Calculated properties

HSE06 run on monoclinic Ga2O3, point defect N_{O}, in its lowest form at each charge (remark: not checked against measurements) finished: ε(+/0) − Ev = 1.63 eV, shift per unit pressure of the (+1/0) defect level measured from the valence band edge, ET − EV = -8 meV/GPa, rate of change with pressure of EC − ET for the (+1/0) level = 54 meV/GPa
HSE06 run on 4H-SiC (P63mc), Cl on C's site next to a vacancy of C, on the hexagonal site of C and the hexagonal site of C, net spin 0 μB at charge +1 and 1 μB at charge 0 finished: ε(+/0) − Ev = 2.55 eV, donor ionization energy (+/0) = 0.59 eV
dielectric-dependent range-separated hybrid r2SCAN run on adatom of O on free-standing monolayer WSe2 (2H) under 2% biaxial compression (remark: the same atoms are lower as another defect; such values missed their lab check) finished: acceptor ionization energy (0/-) = 2.57 eV, Ec − ε(0/-) = 0.10 eV, charge-state transition energy E(0/-1) on the absolute vacuum scale = -3.13 eV
DD-RSH-CAM run on GeSi3 (P-4m2), point defect Ba_{Ge}, an ordered alloy (remark: a charge may not be stable; this method missed its lab check) finished: ε(-/2-) − Ev = 0.84 eV, Ec − ε(-/2-) = 0.05 eV
r2SCAN with HSE06 band edges run on monoclinic ZrO2, point defect Co_{i} (remark: a lower state may be missing; less sure for a partly filled d or f shell; an unsure finite-size correction; the carriers may be the host's own; a charge may not be stable; the host's gap may be too narrow) finished: ε(4+/3+) − Ev = 0.30 eV, Ec − ε(4+/3+) = 4.90 eV
r2SCAN+rVV10 with spin–orbit coupling run on an adatom of C on free-standing monolayer 1T-PtSe2 (remark: the same atoms are lower as another defect; such values missed their lab check) finished: ε(+/0) − Ev = 0.14 eV, donor ionization energy (+/0) = 1.25 eV, charge-state transition energy E(+1/0) on the absolute vacuum scale = -5.61 eV, acceptor ionization energy (0/-) = 1.31 eV, Ec − ε(0/-) = 0.08 eV, charge-state transition energy E(0/-1) on the absolute vacuum scale = -4.44 eV
r2SCAN+rVV10 with HSE06 band edges run on As2Se3 (C2/m), point defect H_{Se}, on the 4i site with 3 As neighbours at a mean 2.64 Å (remark: this method missed its lab check) finished: ε(+/-) − Ev = 0.59 eV, Ec − ε(+/-) = 0.47 eV
dielectric-dependent range-separated hybrid r2SCAN run on Bi adatom on freestanding monolayer 1T-ZrSe2 (remark: such values missed their lab check) finished: ε(2+/+) − Ev = 0.68 eV, Ec − ε(2+/+) = 1.14 eV, charge-state transition energy E(+2/+1) on the absolute vacuum scale = -5.82 eV, ε(+/0) − Ev = 1.14 eV, donor ionization energy (+/0) = 0.68 eV, charge-state transition energy E(+1/0) on the absolute vacuum scale = -5.36 eV
HSE06 run on ζ-Nb2O5, point defect As_{Nb} (remark: the host's gap is unsure) finished: ε(0/2-) − Ev = 2.97 eV, Ec − ε(0/2-) = 1.20 eV
HSE06 run on wurtzite GaN (P63mc), V_{Ga}–Sc_{Ga}, net spin 2 μB at charge +1 and 3 μB at charge 0 (remark: may be a broken-symmetry spin state; the spin is unsure; the pair isn't bound at some charges) finished: ε(+/0) − Ev = 0.56 eV, donor ionization energy (+/0) = 2.65 eV
DD-r2SCAN run on α-Al2O3 (R-3c), Ag on Al's site, in its lowest form at each charge (remark: not checked against measurements) finished: acceptor ionization energy (0/-) = 3.87 eV, shift per unit pressure of the (0/-1) defect level measured from the valence band edge, ET − EV = 17 meV/GPa, rate of change with pressure of EC − ET for the (0/-1) level = 33 meV/GPa
r2SCAN+rVV10 with HSE06 band edges run on wurtzite CdSe (P63mc), point defect Co_{Cd} (remark: spin-orbit coupling matters here, and is left out; less sure for a partly filled d or f shell; a charge may not be stable; this method missed its lab check) finished: ε(+/0) − Ev = 0.03 eV, donor ionization energy (+/0) = 1.56 eV; vs lab value: CdSe (P63mc): defect level above the valence band 0.22 eV (for Co, donor (0/+), substitutional on cation site), defect level above the valence band 0.15 eV (for Co, single donor (0/+))
DD-RSH-CAM run on wurtzite BeO, point defect Mg_{i} (remark: the carriers may be the host's own; a lower state may be missing; the guest may have taken a host atom's site; the host's gap may be too wide; this method missed its lab check) finished: ε(2+/0) − Ev = 7.95 eV, Ec − ε(2+/0) = 3.72 eV
r2SCAN+rVV10 with HSE06 band edges run on GeAsSe (Pnna), point defect Ru_{i} (remark: a lower state may be missing; less sure for a partly filled d or f shell) finished: ε(2+/+) − Ev = 0.59 eV, Ec − ε(2+/+) = 1.68 eV, ε(+/0) − Ev = 0.92 eV, donor ionization energy (+/0) = 1.35 eV, acceptor ionization energy (0/-) = 1.50 eV, Ec − ε(0/-) = 0.77 eV
rev-vdW-DF2 run on intralayer interstitial H in free-standing monolayer MoS2 (2H phase) (remark: the same atoms are lower as another defect; such values missed their lab check) finished: ε(+/0) − Ev = 1.19 eV, donor ionization energy (+/0) = 0.53 eV, charge-state transition energy E(+1/0) on the absolute vacuum scale = -4.97 eV
DD-r2SCAN run on diamond cubic Si (Fd-3m), point defect Ta_{Si}, in its lowest form at each charge finished: acceptor ionization energy (0/-) = 0.70 eV, shift per unit pressure of the (0/-1) defect level measured from the valence band edge, ET − EV = -3 meV/GPa, rate of change with pressure of EC − ET for the (0/-1) level = -14 meV/GPa; vs lab value: Si (Fd-3m): defect level below the conduction band 0.22 eV (for Ta, acceptor)
DD-RSH-CAM run on orthorhombic Ta3N5, point defect As_{i} (remark: a lower state may be missing; a charge may not be stable; this method missed its lab check) finished: ε(+/-) − Ev = 2.20 eV, Ec − ε(+/-) = 0.10 eV
G₀W₀@r2SCAN + r2SCAN relaxation energies run on BN (F-43m), interstitial Ta (remark: a lower state may be missing; not converged with the cell's size; spin-orbit coupling matters here, and is left out; less sure for a partly filled d or f shell; the host's gap may be too narrow; not checked against measurements) finished: ε(+/-) − Ev = 4.56 eV
HSE06 run on MgAl2O4 spinel (Fd-3m), C on O's site (remark: the host's gap may be too narrow) finished: ε(4+/3+) − Ev = 2.13 eV, Ec − ε(4+/3+) = 5.05 eV, ε(+/0) − Ev = 2.95 eV, donor ionization energy (+/0) = 4.23 eV, acceptor ionization energy (0/-) = 4.08 eV, Ec − ε(0/-) = 3.10 eV
DD-RSH-CAM run on C (Fd-3m), point defect Cu_{C} (remark: less sure for a partly filled d or f shell; this method missed its lab check) finished: ε(+/0) − Ev = 0.93 eV, donor ionization energy (+/0) = 4.63 eV, acceptor ionization energy (0/-) = 2.91 eV, Ec − ε(0/-) = 2.64 eV, ε(-/2-) − Ev = 4.12 eV, Ec − ε(-/2-) = 1.44 eV
HSE06 run on zinc-blende CdS (F-43m), point defect N_{i} (remark: a lower state may be missing; this method missed its lab check) finished: ε(+/0) − Ev = 1.42 eV, donor ionization energy (+/0) = 0.69 eV
r2SCAN run on m-HfO2, point defect Ru_{i}, in its lowest form at each charge (remark: not checked against measurements) finished: ε(+/0) − Ev = 3.07 eV, shift per unit pressure of the (+1/0) defect level measured from the valence band edge, ET − EV = 13 meV/GPa, rate of change with pressure of EC − ET for the (+1/0) level = -8 meV/GPa
DD-r2SCAN run on beta-Si3N4 (P63/m), point defect B_{Si}, in its lowest form at each charge (remark: not checked against measurements) finished: acceptor ionization energy (0/-) = 1.38 eV, shift per unit pressure of the (0/-1) defect level measured from the valence band edge, ET − EV = -5 meV/GPa, rate of change with pressure of EC − ET for the (0/-1) level = 19 meV/GPa
dielectric-dependent range-separated hybrid r2SCAN run on C on P's site in free-standing monolayer phosphorene (remark: such values missed their lab check) finished: acceptor ionization energy (0/-) = 1.30 eV, Ec − ε(0/-) = 0.85 eV, charge-state transition energy E(0/-1) on the absolute vacuum scale = -4.46 eV